DFT results

crystal; symmetry; system; theory; remark; result
monoclinic HfO2; P21/c; Si on Hf's site next to interstitial F, charge -1, C1 symmetry, local vibrational mode: the 2nd highest of 4, mainly a stretch of O-Si; r²SCAN; its lab check passed, but had no case like this; "harmonic vibrational frequency 1038 cm-1; harmonic vibrational frequency with silicon-30 substituted for the defect's silicon-28 atom 1025 cm-1; harmonic wavenumber after ¹⁶O → ¹⁸O isotopic substitution of one oxygen atom 1.60 Å from the defect's silicon 1018 cm-1"
low-density a-InGaZnO4 (ρ = 5.53 g/cm³); -; "Zn atom (neighbours O at 1.88, 1.92 and 1.93 Å; nearest metal In at 3.09 Å; 2.01 Å from the defect) at an O vacancy (charge +1; the missing O was bonded to 1 In, 1 Ga and 2 Zn; nearest metals Ga at 1.8 Å, Zn at 2.0 Å, In at 2.3 Å, Zn at 2.6 Å and Ga at 3.5 Å)"; r²SCAN; "a learned potential made the glass; this form is never the stable one in HSE06"; "s-projected atomic spin population (PAW sphere) 0.030 electrons; p-projected spin density integrated over the atomic PAW sphere 0.033 electrons; d-projected spin population within the atomic PAW sphere 0.008 electrons"
anion dissociation (PH(OH)⁻ → P(OH)⁻ + H, gas phase); -; -; ωB97M-V//ωB97X-D3(BJ); not checked against measurements; dissociation energy (T = 0 K) 3.26 eV
the reaction Ni(tmeda)* → Ni(CH3N(CH2)CH2CH2N(CH3)CH3)* + H* on Ni/Si-terminated NiSi(111); -; tmeda: tetramethylethylenediamine; harmonic transition-state theory on rev-vdW-DF2; this method missed its lab check on barriers; "log10 of the forward rate constant in s⁻¹ at 200 °C 0.4; log10 of the forward rate constant in s⁻¹ at 300 °C 2.9; log10 of the forward rate constant in s⁻¹ at 400 °C 4.6; log10 k_b (s⁻¹ per site, unit coverages) at 300 °C -1.4"
reaction TiF(OH)(g) → TiF(g) + OH(g); -; -; B2GP-PLYP-D3(BJ)//ωB97X-D3(BJ); not checked against measurements; ΔE_diss(0 K) 5.31 eV
[Co(CH4N2O)(H2O)5]²⁺(aq); -; "octahedral, quartet, ligand bound by 1 carbonyl O; ligand, in any protonation state: urea"; ωB97M-V/SMD//B3LYP-D4 with no outer waters; -; "Wiberg bond order from Co to the ligand's carbonyl O 0.20; minimum cobalt–water Wiberg bond index 0.15; highest Wiberg bond index (WBI) between Co and a coordinated water molecule 0.16"
CH3C(CH)CH3* dissociation to CH3C(C)CH3* + H* at the (0001) surface of ruthenium; -; -; rev-vdW-DF2; this method missed its lab check; energy barrier for the surface reaction from the adsorbed initial state 0.11 eV
pristine (100) surface of TiN; -; "tricarbonyl(trimethylenemethane)ruthenium adsorbed on a full inhibitor layer of ethanol (bound by EtOH → C2H5O* + ½ H2; 6.7 per nm²), A = 1.78 nm² per cell"; transition-state theory on optB88-vdW//r²SCAN+rVV10; "not checked against measurements; its electronic state is in doubt; with estimated vibrations"; log10 of the rate coefficient for molecular desorption in s⁻¹ at 150 °C 12.6
loss of Br⁻ from OBr2 on gas-phase electron attachment to leave neutral BrO; -; -; ωB97M-V//ωB97X-D3(BJ); not checked against measurements; thermodynamic energy threshold E_thr at 0 K -2.00 eV
SiH3N(CH3)2* → N(CH3)2* + SiH3* on the Si-terminated ZrSi2(021) surface (c < a < b); -; -; rev-vdW-DF2; not checked against measurements; reaction energy relative to isolated adsorbed species, without coadsorbate interactions -1.13 eV
ZrCl4 adsorbed on Si(100)-(2×1), with one Cl on each dimer atom; -; coverage 0.85 per nm², intact; RPA+rSE@PBEsol//r²SCAN+rVV10; not checked against measurements; adsorption energy, defined as E(adsorbate/surface) − E(surface) − E(free adsorbate) -0.35 eV
amorphous Ga-Zn oxide (Ga:Zn = 1:2); -; "Ga atom (neighbours O at 1.85, 1.86 and 1.93 Å; H at 1.54 Å; nearest metal Zn at 3.15 Å; 1.54 Å from the defect) at an O vacancy holding one H (charge +1; as H on metal; the missing O was bonded to 2 Ga and 2 Zn; nearest metals Ga at 1.7 Å, Zn at 2.5 Å, Zn at 2.7 Å, Zn at 3.4 Å and Ga at 3.6 Å)"; HSE06 ΔSCF on r²SCAN geometries; "not checked against measurements; a learned potential made the glass; includes a lasting rearrangement of the glass; without the cell's charged background, about 0.2 eV higher per unit of positive charge"; Ga 2p chemical shift in binding energy, referenced to the average of all Ga sites in the defect-free film 0.17 eV